DFT results

Formula, Space group, Case, Theory, Remark, Result
clean Cu(110), -, "surface Cu atom (bonded to 7 Cu, and to Cl and Mo of the adsorbate; level with the adsorbate-free surface's top heavy atom) beside the adsorbed product of the step MoO2Cl2 → MoO2Cl* + Cl*, adsorbate coverage of 0.93 per nm²", r²SCAN on r²SCAN+rVV10 geometries, not fully relaxed in its magnetic state; the product may have lower forms, "Bader charge of Cu (ground state) 0.09 e; Bader charge of Cu (with the core hole, counting its charge) 0.57 e"
Pd2Si, P-62m, Cu hopping between interstitial positions, r2SCAN meta-GGA, -, Bader charge of Cu (at the transition state) 0.12 e; magnetic moment of Cu (at the transition state) 0 μB; relaxation volume (at the transition state) 24.1 Å³; shortest Cu-Si distance (at the transition state) 2.39 Å; shortest Cu-Pd distance (at the transition state) 2.66 Å
alpha-quartz SiO2, P3221, "Al on Si's site next to interstitial Cu, charge 0, atom: Cu with 4 O at 1.96 to 2.45 Å, part of the defect", r2SCAN meta-GGA, -, Bader charge of Cu (ground state) 0.70 e
bare Cu2O(111), -, "surface Cu atom (bonded to O, and to Cl of the adsorbate; 0.7 Å below the adsorbate-free surface's top heavy atom; Cu-O 1.85 Å, Cu-adsorbate Cl 2.10 Å) beside reacted Si(nPr)Cl3 (split into C3H7Cl2Si (on Cu and O) and Cl (on Cu)), coverage 0.81 per nm²", r²SCAN on r²SCAN+rVV10 geometries, "another termination may be more stable; the surface is metastable, as it has a lower form; includes a rearrangement of the slab; other products may be lower", "Bader charge of Cu (ground state) 0.50 e; Bader charge of Cu (with the core hole, counting its charge) 1.04 e"
SiC, P6_3mc, "Cu interstitial at the (6,2) double Shockley stacking fault on the (0001) plane, 4H stacking, Zhdanov indices ordered towards the Si face, total charge +1 e", r²SCAN (VASP), -, Bader charge of Cu (on the lowest site near the fault's middle) 0.3 e; shortest Cu-C distance (on the lowest site near the fault's middle) 1.962 Å